Computed values

HSE12s run on Zr₄SnSe₁₀ (#12), 2D form, 2 layers finished: EA = 5.4 eV
r2SCAN meta-GGA run on Nb₄NiPdS₈ (#2) finished: mean density of states in a window of roughly ±0.4 eV centred on E_F = 0.574 states/eV per atom, energy of mixing ΔE_mix (reference states: Nb₂PdS₄ and Nb₂NiS₄, both in space group C2/m) = 8.497 meV atom⁻¹
HSE06 hybrid DFT run on Li₂TaBiO₆ (#146), molybdenum substitutional on tantalum, 1 in 7 finished: calculated largest E_g near the Fermi energy = 2.667 eV, calculated energy gap between occupied and unoccupied states = 0.000 eV
DFT (PBEsol) run on Zr₂TiAl₃ (#194) (remark: without LO-TO splitting) finished: highest phonon wavenumber at q = 0 (without LO–TO splitting) = 448 cm^-1
r2SCAN+D3(BJ) run on TiSn₃NbS₁₀ (#156), neutral sulfur vacancy (site 8 of 10), 45-atom cell finished: mean density of states in a window of roughly ±0.4 eV centred on E_F = 0.293 states/eV per atom
r2SCAN+D3(BJ) run on ordered PtS₀.₇₅Te₁.₂₅ (#156) finished: lattice constant a = 3.875 Å, c = 20.52 Å
rev-vdW-DF2 run on KTaO₃ (potassium tantalate) (#148), (112̄0) surface, 10.9 Å film finished: EA = 2.2 eV
DFT-LDA run on LiRhS₂ (101̄0) (#164), 12.4 Å film finished: ionization potential (IP) = 5.6 eV
WC run on Sr2TiSnO6 (Fm-3m) finished: highest zone-center phonon frequency of the computed cell = 825.9 cm^-1
DFT (PBEsol) run on Rb2SiF6 (Fm-3m), (110) surface, 5.9 Å film finished: calculated E_gap = 6.7 eV
N12 run on Li3OsO4 (C2/m), (010) surface, 7.2 Å film (remark: not the ground state; doubtful: it includes the strain energy of another functional's geometry) finished: γ_surf = 1.0 J m-2
HSE06 hybrid DFT run on V₄SiSb₂ (1 0 1) (#140), 8.4 Å film finished: WF = 4.3 eV